WMoSSe3, neutral Se vacancy (site 2 of 3) in a sheet, 36-atom cell, from the pure elements
functional: optB88-vdW
remark: doubtful: it includes the strain energy of another functional's geometry
E_form: 2.22 eV

NbWSi2C4 (space group P3m1), neutral W vacancy, 32-atom cell, from the pure elements
functional: HSE06 hybrid DFT
remark: doubtful: it includes the strain energy of another functional's geometry
E_form: 1.93 eV

cubic TiFe4In (space group F-43m), neutral Ti on the In site (Ti_{In}), 24-atom cell, from the pure elements
functional: PET-OMat-S (machine-learned potential)
E_form: -0.91 eV

rhombohedral ScZn2BiO6 (space group R3), neutral Sc on the Zn site (Sc_{Zn}) (site 1 of 2), 40-atom cell, from the pure elements
functional: vdW-DF-C09
remark: doubtful: it includes the strain energy of another functional's geometry
E_form: -5.82 eV

tetragonal HfRh4Zn2Ga (space group P4/mmm), neutral Hf on the Rh site (Hf_{Rh}), 32-atom cell, from the pure elements
functional: HSE06 hybrid DFT
remark: doubtful: it includes the strain energy of another functional's geometry
E_form: 2.84 eV

tetragonal VRu2Zn (space group P4/mmm), neutral vanadium on the Ru site, 32-atom cell, from the pure elements
functional: r2SCAN meta-GGA
E_form: 0.43 eV

trigonal Al4AsSb3 (space group P3m1), neutral vacancy on the Al sublattice (V_{Al}) (site 4 of 4), 72-atom cell, from the pure elements
functional: MACE-MPA-0 (machine-learned potential)
E_form: 1.52 eV

monoclinic In4Ga3AlP8 (space group Pm), neutral In on the Ga site (In_{Ga}) (site 2 of 3), 32-atom cell, from the pure elements
functional: r2SCAN meta-GGA
E_form: 0.33 eV

cubic Fr2ScTlBr6 (space group Fm-3m), neutral Sc on the Br site (Sc_{Br}), 30-atom cell, from the pure elements
functional: HSE06 hybrid DFT
remark: doubtful: it includes the strain energy of another functional's geometry
E_form: 6.07 eV

Pt5Ag6 (space group Cm), neutral Pt vacancy (next to 7 Ag and 5 Pt), 33-atom cell, Ag-rich
functional: WC
remark: doubtful: it includes the strain energy of another functional's geometry
E_form: 1.75 eV

trigonal In4N3As (space group P3m1), neutral vacancy on the N sublattice (V_{N}) (site 2 of 3), 32-atom cell, from the pure elements
functional: r2SCAN meta-GGA
E_form: 1.75 eV

tetragonal La2Pt3AuAl4 (space group P-4m2), neutral vacancy on the Pt sublattice (V_{Pt}) (5-fold site), 40-atom cell, from the pure elements
functional: PET-OMat-S (machine-learned potential)
E_form: 3.10 eV